Q: What does LAK give for TiVCN in R3m?
A: The density of states N(E) averaged over approximately EF ± 0.2 eV is 0.396 states/eV per atom and the mean Fermi speed is 4.511 10⁵ m/s.

Q: What does DFT (PBEsol) give for ordered RuGe0.5Si0.5 in P21, monoclinic?
A: The shortest Ru–neighbor distance in the first coordination shell is 2.395 angstrom and the longest Ru bond length in the first coordination shell is 2.952 angstrom.

Q: What does DFT (PBEsol) give for SnSi3CGe3 in Cm, monoclinic?
A: The heat of formation is 0.28 eV atom⁻¹.

Task: estimate the DFT (LDA) result for Ba2BiTaO6 in P4/mmm, tetragonal.
Answer: density of states N(E) averaged over approximately EF ± 0.2 eV 0.096 states/eV per atom

Q: What does TPSS give for KLiNb2O6 in R32, rhombohedral (remark: doubtful: it includes the strain energy of another functional's geometry)?
A: The heat of formation is -2.35 eV atom⁻¹.

Task: estimate the DFT (PBE) result for SnPbS2 in P4/mmm.
Answer: cell volume per atom 26.5 Å³ per atom

Q: What does SevenNet-l3i5 (machine-learned potential) give for Cr2MnSb3 in P-3m1, trigonal (-1% biaxial strain in the (0001) plane)?
A: The cell volume per atom is 20.1 Å³ per atom.

Task: estimate the DFT (LDA) result for ordered Zr0.5Ti0.5Si in Pmc21, orthorhombic.
Answer: calculated band gap 0.00 eV

Q: What does PBE+U give for NaGdCu2F8 in I422?
A: The heat of formation is -2.91 eV atom⁻¹.

Q: What does DFT (PBEsol) give for pyrochlore Hg2Nb2O7 (+1% biaxial strain in the (001) plane)?
A: The density ρ is 8.045 g/cm3, the ⟨dNN⟩ is 2.054 angstrom, the shortest Nb–neighbor distance in the first coordination shell is 1.968 angstrom, the longest Nb bond length in the first coordination shell is 1.985 angstrom and the strain component in the direction normal to (001) is -0.954 %.

Q: What does DFT (PBEsol) give for TiV3O8 in P2/m, monoclinic (-0.75% biaxial strain in the (001) plane)?
A: The longest V bond length in the first coordination shell is 1.962 angstrom and the strain component in the direction normal to (001) is 0.914 %.

Task: estimate the LAK result for TaWTe4 in P-6m2, hexagonal (remark: doubtful: it includes the strain energy of another functional's geometry).
Answer: heat of formation -0.12 eV atom⁻¹